With DFT-PBEsol, we obtain for Al2B2NAs3 (space group Cm, #8) (remark: without LO-TO splitting) a highest-frequency Γ mode without LO–TO splitting of 1017 cm-1.